First-principles data

r2SCAN predicts that AgHg2GaTe4 (space group I-42m) has a magnetic moment of 0.00 μB/atom. r2SCAN predicts that Pr2Ir3Al9 (space group Cmcm) has a shear modulus of 88 GPa and a Young's modulus of 216 GPa. r2SCAN+rVV10 predicts that Cl1 H1 O1 Sn1 (space group P-1, #2) has a shear modulus of 7 GPa and a Young's modulus of 16 GPa. r2SCAN+rVV10 predicts that ordered YTe0.5S0.5 (space group R3m, #160) has a computed band gap of 0.00 eV.